Simulation summary

Calculations on AlCuTi<sub>2</sub> (P4/mmm) with PET-OMat-S (machine-learned potential) yield a volume of 15.2 Å³/atom. Calculations on Bi<sub>2</sub>AlGa (P3m1) with LDA yield a volume of 30.8 Å³/atom. Calculations on KNbCl6 (P21) with optB88-vdW yield a volume of 28.5 Å³/atom. With PET-OMat-S+D3(BJ) (machine-learned potential), we obtain for Ga<sub>4</sub>SeS<sub>3</sub> (P3m1) a volume of 22.2 Å³/atom.